{"formula": "ClF3 adsorbate on non-crystalline SiO2 with an areal density of 4.1 OH groups per nm²", "case": "intact molecule, surface coverage 0.69 nm^-2", "xc": "ωB97M-V//r2SCAN+rVV10", "remark": "the same calculation in r2SCAN+rVV10 missed its lab check; one small patch, and a learned potential made the glass; the surface is metastable, as it has a lower form", "adsorption energy, negative when adsorption is favourable [eV]": -0.61}
{"formula": "CH2F2 adsorbate on a bare α-Al2O3(0001) slab", "case": "intact molecule, surface coverage 0.73 nm^-2", "xc": "rev-vdW-DF2//r2SCAN+rVV10", "remark": "not checked against measurements", "adsorption energy, negative when adsorption is favourable [eV]": -0.79}